{"formula": "chalcopyrite AgAlTe2", "xc": "revPBE", "formation energy [eV/atom]": -0.39}